DFT results

## cubic boron antimonide (BSb) in #216
PW91 results
theoretical largest energy gap near the Fermi level: 0.781 eV
theoretical energy gap between occupied and unoccupied states: 0.781 eV

## delafossite copper indium oxide in #166, N substitutional on O (NO), 1-in-14 replacement
PBEsol results
theoretical largest energy gap near the Fermi level: 0.587 eV
theoretical energy gap between occupied and unoccupied states: 0.000 eV